Compound, Space group, Method, Density [g/cm³], Cohesive energy [eV/atom], States at Fermi level [per eV per atom]
InSi, Cccm, r2SCAN meta-GGA, 5.04, 3.50, 0.22